Task: estimate the r2SCAN+rVV10 result for an unsupported 6-cation-layer Hf0.5Zr0.5O2 (010) slab cleaved from the antipolar Pbca phase (indexing cell: 10.0 × 5.2 × 5.1 Å, cation order: alternating Hf/Zr planes, HF coverage: 2 per 51 Å² cell on each face) (remark: not checked against measurements; sensitive to the arrangement of H).
Answer: cation layer 1–2 spacing (numbering from the higher-E_vac side) 2.586 angstrom, cation layer 2–3 spacing (numbering from the higher-E_vac side) 2.629 angstrom, cation layer 3–4 spacing (numbering from the higher-E_vac side) 2.614 angstrom, cation layer 4–5 spacing (numbering from the higher-E_vac side) 2.627 angstrom and cation layer 5–6 spacing (numbering from the higher-E_vac side) 2.589 angstrom